- unsupported 7-cation-layer (001) slab cleaved from ferroelectric o-ZrO2 (Pca21), c as the polar axis, unpassivated, surface polarity assigned as cleaved: r2SCAN on r2SCAN+rVV10 geometries (remark: not checked against measurements) energy of the parent bulk crystal relative to the bulk monoclinic (P21/c) phase 50.0 meV per cation
- unsupported 8-cation-layer (101) slab cleaved from ferroelectric o-HfO2 (Pca21), polar c axis, bare surfaces: LDA on r2SCAN+rVV10 geometries (remark: not checked against measurements) energy of the parent bulk crystal relative to the bulk monoclinic (P21/c) phase 48.6 meV per cation